1. decomposition of chemisorbed or physisorbed H₂O to surface-bound OH and H on Si/Ti-terminated Ti₅Si₃(0001): r2SCAN+rVV10//rev-vdW-DF2 (remark: not checked against measurements; run without spin, with rev-vdW-DF2's change with spin added; the program warned about an electronic state) reaction energy at infinite separation of the adsorbed species -2.92 eV
2. sinoite (Si₂N₂O), oxygen-on-nitrogen antisite defect complexed with a nitrogen-on-oxygen antisite defect, in its lowest form at each charge: HSE06 (remark: not checked against measurements) relaxation volume of the defect with charge +1, electron chemical potential at the VBM -1.5 Å3, relaxation volume (charge state +1, electron reservoir at the CBM) 7.8 Å3
3. otherwise H-passivated Si(001)-(2×1) surface, band of the symmetric Ge-H stretch of GeH3 bonded to Ge (one mode per cell) at the reacting site after the step Ge2H6(g) → GeH3* + GeH3* (at the two atoms of one dimer (bare Si and bare Ge)), 2.4 nm² cell: rev-vdW-DF2 (remark: the product may have lower forms) bond length averaged over the stretching bonds 1.542 Å
4. O interstitial in amorphous Ga-Zn-O (Ga:Zn = 5:1), mean over 4 sites with 3 Ga around the defect's anion, Fermi level at the conduction band minimum, against ½O2: HSE06 (remark: a learned potential made the glass; not checked against measurements, and a related check on crystals missed) formation energy in charge state -2 -2.21 eV
5. periodic bulk crystal of PbF₂ (Fm-3m), etch reaction PbF2(s) + pyridine(g) → PbF2(py)(g) (py = pyridine): rev-vdW-DF2//r2SCAN+rVV10 (remark: only r2SCAN+rVV10 has a lab check's verdict) overall reaction energy per removed atom 1.39 eV
6. H interstitial near the amorphous La₂O₃/amorphous HfO₂ interface, 0.1 Å into the amorphous La2O3 from interface 1, bonded to 1 O at charge +1, bonded to 1 Hf + 2 La at charge -1: HISS (remark: one site in one model; the same calculation in HSE06 missed its lab check) ε(+1/-1) − E_VBM, a-La₂O₃ 3.59 eV
7. the reaction 21/4 ZrSi2(s) + ZrCpCl3(g) → 11/2 ZrSi(s) + 5 SiC(s) + 3/4 ZrCl4(g) + 5/2 H2(g): r2SCAN+rVV10//rev-vdW-DF2 (remark: this method missed its lab check, putting depositions too far uphill) ZPE-uncorrected reaction energy (electronic energies only) -2.78 eV, ΔrG at 200 °C, pi = 1 bar for every gas -4.14 eV, ΔrG at 300 °C, pi = 1 bar for every gas -4.31 eV, ΔrG at 400 °C, pi = 1 bar for every gas -4.47 eV
8. Si₃H₈(a) + Cl(a) → SiH₃SiH₂SiH₂(a) + HCl(a) step on the Si termination of HfSi(210) (axis lengths b < c < a): rev-vdW-DF2 (remark: a reactant or product has no intact minimum) TS Si···H distance (bond cleavage) 2.36 Å, d(H–Cl) at the transition state for the incipient bond 1.34 Å, imaginary frequency of the transition state (magnitude, rigid slab) 302 cm⁻¹, net Bader charge of the adsorbate at the transition state -1.13 e, zero-point energy correction to the forward activation energy -0.04 eV
9. GaAl7N8 (Cm), Ca on Ga's site, an ordered alloy: DD-RSH-CAM (remark: a lower state may be missing; a further charge may be stable; this method missed its lab check) most positive stable charge state 2 e, lower end of the stable charge-state range -1 e
10. low quartz (SiO₂), potassium interstitial complexed with substitutional zirconium on the silicon site, charge 0, spin 1/2, about C1 symmetry, nucleus: O with 1 Si at 1.58 Å and 1 Zr at 1.98 Å, 1.98 Å from the atom with the most spin: r2SCAN on HSE06 geometries (remark: this charge is never the stable one; in a test radical the isotropic part was over 25% off the all-electron value) ¹⁷O A_iso -5.34 MHz, ¹⁷O dipolar hyperfine coupling T (A∥ = a_iso + 2T) -2.63 MHz
11. β-phase Si₃N₄ (0001) surface functionalized with fluorine at 6.0 atoms/nm² and NH at 6.0 groups/nm², etch step H(g) → H (on the site's own Si), with the surface's N-Si parted (the first reaction of H• near the Si-N back bond (to *NH) of (*N)2(*NH)SiF), 1.50 nm² cell: r2SCAN+rVV10 (remark: this method missed its lab check on barriers; a lower path may exist; another bond may react more easily; semilocal DFT tends to lower or remove radicals' barriers; the saddle may be that of another motion) intrinsic activation barrier (referenced to the adsorbed reactants) 1.32 eV, ΔE‡ measured from the separated reactants 1.21 eV, reverse activation energy 0.14 eV, overall activation barrier ΔE‡ (largest uphill difference between any state and a subsequent one) 1.32 eV
12. bare monoclinic HfO2(001), F atom (bonded to C, and to Hf of the surface) of intact adsorbed hexafluoroacetylacetone (enol), coverage 0.95 per nm²: PBEsol ΔSCF on r2SCAN+rVV10 geometries (remark: its lab check passed, but had no case like this; the surface is metastable, as it has a lower form; at best metastable, as a reacted form is lower; a bond of the surface opens) EB(F 1s) (adsorbate-free surface E_vac = 0, calibrated to one experimental line) 693.82 eV